{"compound": "clean Cu(111) surface", "system": "C atom (bonded to 3 H and C; one of 3 alike) of intact adsorbed tBuNHNH2, coverage 1.14 per nm²", "method": "PBEsol ΔSCF on r2SCAN+rVV10 geometries", "remark": "its lab check passed, but had no case like this; the hole is probably overscreened in this small cell", "C 1s binding energy (referenced to the Fermi level, calibrated to one measured line) [eV]": 285.34}